## monoclinic zirconia, complex of a nitrogen-on-oxygen substitution and a hafnium-on-zirconium substitution, charge +2, at a 3-fold site of O, C1 symmetry
HSE06 at r²SCAN's lattice results
N–O bond length at the defect: 1.370 Å

## ferroelectric orthorhombic hafnium oxide, complex of a nitrogen-on-oxygen substitution and a lanthanum-on-hafnium substitution, charge 0, at a 4-fold site of O, C1 symmetry
RPBE at r²SCAN's lattice results
remark: the structure may be metastable in r2SCAN
N–O bond length at the defect: 1.540 Å

## bixbyite indium oxide, complex of a nitrogen-on-oxygen substitution and a gallium-on-indium substitution, charge +2, C1 symmetry
PBEsol at r²SCAN's lattice results
N–O bond length at the defect: 1.351 Å

## MgO (magnesium oxide), complex of a missing magnesium atom and a nitrogen-on-oxygen substitution, charge +1, Cs symmetry
r2SCAN meta-GGA results
N–O bond length at the defect: 1.319 Å
total spin moment m$_{spin}$: 2 Bohr magnetons

## cubic yttrium oxide, complex of a nitrogen-on-oxygen substitution and a calcium-on-yttrium substitution, charge +2, C1 symmetry
RPBE at r²SCAN's lattice results
N–O bond length at the defect: 1.276 Å